DFT results

Q: What does ωB97M-V//ωB97X-D3(BJ) give for the gas-phase dissociative ionization e⁻ + GaBr2 → GaBr⁺ + Br + 2 e⁻ (remark: not checked against measurements)?
A: The reaction threshold energy from thermochemistry at 0 K is 11.02 eV.

Task: estimate the r2SCAN-D4//ωB97X-D3(BJ) result for dissociative electron attachment to gas-phase InH(OH)2 forming OH⁻ and InH(OH) (remark: not checked against measurements).
Answer: reaction threshold energy from thermochemistry at 0 K 1.97 eV

Task: estimate the ωB97M-V//ωB97X-D3(BJ) result for the gas-phase ion-pair formation e⁻ + GeCl2I2 → GeClI2⁺ + Cl⁻ + e⁻ (remark: not checked against measurements).
Answer: reaction threshold energy from thermochemistry at 0 K 7.87 eV

Q: What does CCSD(T)//ωB97X-D3(BJ) give for the gas-phase ion-pair formation e⁻ + Ru(allyl)(CO) → Ru(allyl)⁻ + CO⁺ + e⁻ (remark: not checked against measurements; some of this molecule's thresholds have a large triples correction; a ground state's spin is unsure; lacks the spin-orbit correction)?
A: The reaction threshold energy from thermochemistry at 0 K is 15.64 eV.

Q: What does r2SCAN-D4//ωB97X-D3(BJ) give for the gas-phase dissociative ionization e⁻ + SiHFI → SiHI + F⁺ + 2 e⁻ (remark: not checked against measurements)?
A: The reaction threshold energy from thermochemistry at 0 K is 22.82 eV.

Q: What does CCSD(T)//ωB97X-D3(BJ) give for the gas-phase dissociative ionization e⁻ + MoBr → Mo⁺ + Br + 2 e⁻ (remark: not checked against measurements; includes a large, rough spin-orbit shift)?
A: The reaction threshold energy from thermochemistry at 0 K is 10.24 eV.

Task: estimate the CCSD(T)//ωB97X-D3(BJ) result for the appearance of Cl⁺ from gaseous Al(CF3)Cl under electron impact (co-products: Al(CF3) + 2 e⁻) (remark: not checked against measurements).
Answer: reaction threshold energy from thermochemistry at 0 K 16.23 eV

Task: estimate the PBE0-D3(BJ)//ωB97X-D3(BJ) result for the gas-phase ion-pair formation e⁻ + La(iPr-fmd)2 → La(iPr-fmd)⁺ (rearranged) + iPr-fmd⁻ + e⁻ (iPr-fmd: N,N'-diisopropylformamidinato) (remark: not checked against measurements).
Answer: reaction threshold energy from thermochemistry at 0 K 7.28 eV

Task: estimate the CCSD(T)//ωB97X-D3(BJ) result for the gas-phase dissociative ionization e⁻ + Fe(CO)(NO) → Fe(CO) + NO⁺ + 2 e⁻ (remark: not checked against measurements; some of this molecule's thresholds have a large triples correction; a ground state's spin is unsure).
Answer: reaction threshold energy from thermochemistry at 0 K 11.52 eV

Task: estimate the B2GP-PLYP-D3(BJ)//ωB97X-D3(BJ) result for the gas-phase ion-pair formation e⁻ + GaF3(NHMe2) → GaF3⁻ + HNMe2⁺ + e⁻ (remark: not checked against measurements).
Answer: reaction threshold energy from thermochemistry at 0 K 8.25 eV

Q: What does ωB97M-V//ωB97X-D3(BJ) give for gas-phase negative ion formation via e⁻ + In(SiCl3)Cl2 → In(SiCl3)Cl + Cl⁻ (remark: not checked against measurements)?
A: The reaction threshold energy from thermochemistry at 0 K is 0.25 eV.

Q: What does PBE0-D3(BJ)//ωB97X-D3(BJ) give for the gas-phase dissociative ionization e⁻ + LaCl2I → LaCl2 + I⁺ + 2 e⁻ (remark: not checked against measurements; includes a large, rough spin-orbit shift)?
A: The reaction threshold energy from thermochemistry at 0 K is 14.20 eV.

Q: What does B2GP-PLYP-D3(BJ)//ωB97X-D3(BJ) give for the gas-phase dissociative electron attachment e⁻ + P(vinyl)3 → P(vinyl)2⁻ + C2H3 (remark: not checked against measurements)?
A: The reaction threshold energy from thermochemistry at 0 K is 1.80 eV.

Task: estimate the B2GP-PLYP-D3(BJ)//ωB97X-D3(BJ) result for the dissociative attachment process e + FeBr(CO)3 → Br + Fe(CO)3⁻ in the gas phase (remark: not checked against measurements; a ground state's spin is unsure; spin-contaminated).
Answer: reaction threshold energy from thermochemistry at 0 K 1.61 eV

Q: What does CCSD(T)//ωB97X-D3(BJ) give for the gas-phase dissociative electron attachment e⁻ + TiCl2(NH2)2 → TiCl2(NH2) + NH2⁻ (remark: not checked against measurements; some of this molecule's thresholds have a large triples correction)?
A: The reaction threshold energy from thermochemistry at 0 K is 2.88 eV.

Q: What does CCSD(T)//ωB97X-D3(BJ) give for the breakup of a free Sn(O2CH) molecule into atomic tin and O2CH⁻ on electron capture (remark: not checked against measurements; an atom's spin-orbit lowering may be too small)?
A: The reaction threshold energy from thermochemistry at 0 K is 0.64 eV.

Task: estimate the r2SCAN-D4//ωB97X-D3(BJ) result for dissociative electron attachment to gas-phase ZrCl(OH) producing ZrCl⁻ and OH (remark: not checked against measurements; a ground state's spin is unsure).
Answer: reaction threshold energy from thermochemistry at 0 K 4.61 eV

Task: estimate the PBE0-D3(BJ)//ωB97X-D3(BJ) result for the gas-phase dissociative electron attachment e⁻ + AlMe2Cl → AlMeCl⁻ + CH3 (remark: not checked against measurements).
Answer: reaction threshold energy from thermochemistry at 0 K 1.98 eV

Q: What does r2SCAN-D4//ωB97X-D3(BJ) give for the dissociative attachment process e + CFI3 → F + CI3⁻ in the gas phase (remark: not checked against measurements)?
A: The reaction threshold energy from thermochemistry at 0 K is 1.71 eV.

Q: What does ωB97M-V//ωB97X-D3(BJ) give for the gas-phase dissociative ionization e⁻ + AlF3(NCMe) → AlF3⁺ + MeCN + 2 e⁻ (NCMe: acetonitrile) (remark: not checked against measurements; unsure, as CCSD(T) disagrees)?
A: The reaction threshold energy from thermochemistry at 0 K is 15.49 eV.

Q: What does r2SCAN-D4//ωB97X-D3(BJ) give for the gas-phase dissociative electron attachment e⁻ + PPhCl2 → PCl2 + Ph⁻ (remark: not checked against measurements)?
A: The reaction threshold energy from thermochemistry at 0 K is 2.25 eV.

Q: What does CCSD(T)//ωB97X-D3(BJ) give for the gas-phase dissociative ionization e⁻ + HNEtMe → C2H5 + NHMe⁺ (rearranged) + 2 e⁻ (parent molecule: ethylmethylamine)?
A: The reaction threshold energy from thermochemistry at 0 K is 9.41 eV.

Task: estimate the PBE0-D3(BJ)//ωB97X-D3(BJ) result for the gas-phase dissociative electron attachment e⁻ + TiCp(OMe) → Ti(OMe)⁻ + Cp (remark: not checked against measurements).
Answer: reaction threshold energy from thermochemistry at 0 K 3.89 eV

Q: What does B2GP-PLYP-D3(BJ)//ωB97X-D3(BJ) give for the appearance of F⁺ from gaseous CHF2CF2CHF2 under electron impact (co-products: CHF2CFCHF2 + 2 e⁻) (parent molecule: 1,1,2,2,3,3-hexafluoropropane) (remark: this method's mean absolute error is over its lab check's limit)?
A: The reaction threshold energy from thermochemistry at 0 K is 22.29 eV.

Q: What does PBE0-D3(BJ)//ωB97X-D3(BJ) give for the gas-phase ion-pair formation e⁻ + FeBr(CO)3 → Fe(CO)3⁺ + Br⁻ + e⁻ (remark: not checked against measurements; a ground state's spin is unsure)?
A: The reaction threshold energy from thermochemistry at 0 K is 6.79 eV.

Task: estimate the B2GP-PLYP-D3(BJ)//ωB97X-D3(BJ) result for the electron-induced heterolytic cleavage BH2(NH2) → BH(NH2)⁺ + H⁻ in the gas phase (remark: not checked against measurements).
Answer: reaction threshold energy from thermochemistry at 0 K 10.82 eV

Q: What does PBE0-D3(BJ)//ωB97X-D3(BJ) give for the gas-phase dissociative ionization e⁻ + MoCpF → MoCp + F⁺ + 2 e⁻ (remark: not checked against measurements)?
A: The reaction threshold energy from thermochemistry at 0 K is 23.81 eV.

Task: estimate the B2GP-PLYP-D3(BJ)//ωB97X-D3(BJ) result for the gas-phase ion-pair formation e⁻ + AlMe(OAc) → AlMe⁺ + OAc⁻ + e⁻ (remark: not checked against measurements).
Answer: reaction threshold energy from thermochemistry at 0 K 8.70 eV

Task: estimate the PBE0-D3(BJ)//ωB97X-D3(BJ) result for the gas-phase ion-pair formation e⁻ + GeI4 → GeI3⁺ + I⁻ + e⁻ (remark: not checked against measurements).
Answer: reaction threshold energy from thermochemistry at 0 K 6.94 eV

Task: estimate the PBE0-D3(BJ)//ωB97X-D3(BJ) result for the gas-phase dissociative ionization e⁻ + MeNH2 → NHMe⁺ (rearranged) + H + 2 e⁻ (parent molecule: methylamine).
Answer: reaction threshold energy from thermochemistry at 0 K 10.14 eV

Q: What does B2GP-PLYP-D3(BJ)//ωB97X-D3(BJ) give for the gas-phase dissociative ionization e⁻ + TaCl4(OSiH3) → TaCl3(OSiH3)⁺ + Cl + 2 e⁻ (remark: not checked against measurements)?
A: The reaction threshold energy from thermochemistry at 0 K is 10.34 eV.

Task: estimate the CCSD(T)//ωB97X-D3(BJ) result for the electron-induced heterolytic cleavage FeH2(CO) → FeH(CO)⁺ + H⁻ in the gas phase (remark: not checked against measurements; a ground state's spin is unsure).
Answer: reaction threshold energy from thermochemistry at 0 K 8.92 eV